{"formula": "CsF6FeNi", "sg": "Imma", "xc": "r2SCAN+U", "conduction-band density-of-states effective mass [m_0]": 10, "effective density of states at the conduction band edge at 300 K [cm^-3]": 8.2e+20, "gap to the next-higher conduction band in the same spin channel [eV]": 0.01, "separation between the spin-up and spin-down conduction band minima [eV]": 2.48, "effective mass of a hole (m*_h) [m_0]": 3.1, "hole DOS mass m_dh [m_0]": 3.4}
{"formula": "Ce2S5U", "sg": "Pnma", "xc": "DFT (r2SCAN)", "conduction-band density-of-states effective mass [m_0]": 0.51, "effective density of states at the conduction band edge at 300 K [cm^-3]": 9.1e+18, "gap to the next-higher conduction band in the same spin channel [eV]": 0.12, "separation between the spin-up and spin-down conduction band minima [eV]": 0.50, "effective mass of a hole (m*_h) [m_0]": 11, "hole DOS mass m_dh [m_0]": 4.7}